First-principles data

PET-OMat-S (machine-learned potential) run on WSiC2 (P63mc), neutral vacant carbon site (Va_{C}) (4-fold site), 32-atom supercell, referenced to the pure elements finished: formation energy = 0.30 eV